First-principles data

Q: What does SevenNet-l3i5 (machine-learned potential) give for monoclinic Ti3Ta2C4 in C2/m?
A: The minimum optical phonon frequency ω_min at the Γ point (imaginary modes negative) is 113.7 1/cm.

Q: What does PET-OMAD-S (machine-learned potential) give for monoclinic V5Ru2 in C2/m?
A: The minimum optical phonon frequency ω_min at the Γ point (imaginary modes negative) is 138.9 1/cm.

Task: estimate the DFT-PBEsol result for tetragonal SrIr4Ga2Ge4 in I-42m.
Answer: minimum optical phonon frequency ω_min at the Γ point (imaginary modes negative) 72.11 1/cm

Q: What does DFT-PBEsol give for tetragonal Pt4Si in P4/nmm?
A: The minimum optical phonon frequency ω_min at the Γ point (imaginary modes negative) is 53.41 1/cm.

Task: estimate the DFT-PBEsol result for tetragonal Sr2CuO2ClBr in I4mm.
Answer: minimum optical phonon frequency ω_min at the Γ point (imaginary modes negative) 80.14 1/cm

Q: What does PET-OMat-S+D3(BJ) (machine-learned potential) give for CsLi2BiBr6 in R-3?
A: The minimum optical phonon frequency ω_min at the Γ point (imaginary modes negative) is 29.93 1/cm.

Q: What does DFT-r2SCAN give for RhNiCu2 in I-4m2?
A: The minimum optical phonon frequency ω_min at the Γ point (imaginary modes negative) is 165.5 1/cm.

Q: What does DFT-PBEsol give for hexagonal Hf6GaBi2 in P-62m?
A: The minimum optical phonon frequency ω_min at the Γ point (imaginary modes negative) is 71.65 1/cm.

Task: estimate the DFT-PBEsol result for hexagonal Sc2TeSe in P-6m2.
Answer: minimum optical phonon frequency ω_min at the Γ point (imaginary modes negative) 136.0 1/cm

Q: What does PET-OMat-S (machine-learned potential) give for tetragonal CrFe3Ir4 in I4/mmm?
A: The minimum optical phonon frequency ω_min at the Γ point (imaginary modes negative) is 103.8 1/cm.

Q: What does DFT-PBEsol give for monoclinic Ag2CdGeSe3Te in Cm?
A: The minimum optical phonon frequency ω_min at the Γ point (imaginary modes negative) is 25.38 1/cm.

Task: estimate the DFT-PBEsol result for tetragonal Sc2CuGa2 in P4/mbm.
Answer: minimum optical phonon frequency ω_min at the Γ point (imaginary modes negative) 62.08 1/cm